Simulation summary

At the r²SCAN level, an In atom (with a share of the trapped electrons; neighbours O at 2.10, 2.16 and 2.23 Å; nearest metal Zn at 2.56 Å; 3.57 Å from the defect) at interstitial H (charge -1; as a hydroxyl; nearest metals In at 2.2 Å, Zn at 2.4 Å, Zn at 2.5 Å, In at 2.5 Å and In at 2.9 Å) in amorphous In-Ga-Zn oxide (In:Ga:Zn = 5:1:6) (remark: such values missed their lab check, which had only other elements; a learned potential made the glass; metals trap two of the electrons, and in HSE06 such forms are almost never as stable as charge +1; includes a lasting rearrangement of the glass) shows a ¹¹⁵In nuclear quadrupole coupling constant (C_Q) of -400 MHz and a η (EFG) of 0.51.
At the LAK on r²SCAN geometries level, an In atom (bonded to 6 O at 2.16 to 2.34 Å) in indium zinc oxide (amorphous, 1 In per 3 Zn) (defect-free, melt-quenched sample 4) (remark: such values missed their lab check, which had only other elements; a learned potential made the glass) shows a ¹¹⁵In nuclear quadrupole coupling constant (C_Q) of 125 MHz.
At the LAK on r²SCAN geometries level, an In atom (bonded to 5 O; 3.76 Å from the defect) at an O vacancy holding one H (charge -1; as H on metal; the missing O was bonded to 2 In and 1 Ga; nearest metals In at 1.4 Å, In at 2.1 Å, Ga at 2.7 Å, Ga at 3.2 Å and Zn at 3.2 Å) in amorphous InGaZnO4 of low density (5.53 g/cm³) (remark: such values missed their lab check, which had only other elements; a learned potential made the glass; it may ionize in a larger cell; metals trap two of the electrons, and in HSE06 such forms are almost never as stable as charge +1) shows a ¹¹⁵In nuclear quadrupole coupling constant (C_Q) of -229 MHz.
According to r²SCAN with semicore states, an In atom (bonded to 5 O at 2.03 to 2.24 Å) in amorphous mixed oxide of indium, gallium and zinc in the atomic proportions 1:2:1 (defect-free, melt-quenched sample 3) (remark: such values missed their lab check, which had only other elements; a learned potential made the glass) has a ¹¹⁵In nuclear quadrupole coupling constant (C_Q) of 209 MHz.
According to HSE06 on r²SCAN geometries, an In atom (bonded to 5 O and 1 H; to 5 O without the defect; 2.13 Å from the defect) at interstitial H (charge -1; as H on metal; nearest metals In at 1.8 Å, In at 2.1 Å, Ga at 2.9 Å, In at 3.6 Å and In at 3.7 Å) in amorphous mixed oxide of indium, gallium and zinc in the atomic proportions 10:1:1 (remark: such values missed their lab check, which had only other elements; a learned potential made the glass; usually not the lowest form at this charge) has a ¹¹⁵In nuclear quadrupole coupling constant (C_Q) of -233 MHz.
At the r²SCAN level, an In atom (bonded to 5 O; 3.60 Å from the defect) at interstitial H (charge +1; as a hydroxyl; nearest metals Zn at 2.2 Å, Zn at 2.6 Å, In at 2.6 Å, In at 2.7 Å and In at 2.8 Å) in amorphous mixed oxide of indium, gallium and zinc in the atomic proportions 4:2:3 (remark: such values missed their lab check, which had only other elements; a learned potential made the glass) shows a ¹¹⁵In nuclear quadrupole coupling constant (C_Q) of -157 MHz and a η (EFG) of 0.55.
According to LAK on r²SCAN geometries, an In atom (bonded to 5 O; to 6 O without the defect; 2.43 Å from the defect) at an O vacancy (charge +2; the missing O was bonded to 2 In, 1 Ga and 1 Zn; nearest metals Zn at 2.2 Å, Ga at 2.4 Å, In at 2.4 Å, In at 2.6 Å and Zn at 3.5 Å) in amorphous mixed oxide of indium, gallium and zinc in the atomic proportions 2:1:1 (remark: such values missed their lab check, which had only other elements; a learned potential made the glass) has a ¹¹⁵In nuclear quadrupole coupling constant (C_Q) of 154 MHz.
According to r²SCAN, an In atom (bonded to 5 O; 3.18 Å from the defect) at an O vacancy (charge +2; the missing O was bonded to 4 In; nearest metals In at 2.0 Å, In at 2.4 Å, In at 2.5 Å, In at 2.7 Å and In at 3.2 Å) in amorphous-phase In$_{2}$O$_{3}$ (remark: such values missed their lab check, which had only other elements; a learned potential made the glass; includes a lasting rearrangement of the glass) has a ¹¹⁵In nuclear quadrupole coupling constant (C_Q) of 163 MHz and a η (EFG) of 0.64.
According to HSE06 on r²SCAN geometries, an In atom (bonded to 4 O; to 5 O without the defect; 2.59 Å from the defect) at an O vacancy (charge +2; the missing O was bonded to 2 In and 1 Ga; nearest metals In at 2.5 Å, In at 2.6 Å, Ga at 2.9 Å, Ga at 3.1 Å and In at 3.5 Å) in indium gallium oxide (amorphous, 3 In per 1 Ga) (remark: such values missed their lab check, which had only other elements; a learned potential made the glass) has a ¹¹⁵In nuclear quadrupole coupling constant (C_Q) of 245 MHz.
According to HSE06 on r²SCAN geometries, an In atom (bonded to 5 O; 3.20 Å from the defect) at an O vacancy holding two H (charge +2; as one H on metal and a hydroxyl; the missing O was bonded to 4 In; nearest metals In at 2.0 Å, In at 2.1 Å, In at 2.4 Å, In at 2.6 Å and In at 3.5 Å) in amorphous In-Zn oxide (In:Zn = 1:1) (remark: such values missed their lab check, which had only other elements; a learned potential made the glass) has a ¹¹⁵In nuclear quadrupole coupling constant (C_Q) of 98 MHz.
At the LAK on r²SCAN geometries level, an In atom (bonded to 6 O at 2.09 to 2.35 Å) in amorphous mixed oxide of indium, gallium and zinc in the atomic proportions 5:1:3 (defect-free, melt-quenched sample 4) (remark: such values missed their lab check, which had only other elements; a learned potential made the glass) shows a ¹¹⁵In nuclear quadrupole coupling constant (C_Q) of -124 MHz.
According to LAK on r²SCAN geometries, an In atom (bonded to 5 O at 2.07 to 2.32 Å) in amorphous mixed oxide of indium, gallium and zinc in the atomic proportions 3:1:1 (defect-free, melt-quenched sample 2) (remark: such values missed their lab check, which had only other elements; a learned potential made the glass) has a ¹¹⁵In nuclear quadrupole coupling constant (C_Q) of 196 MHz.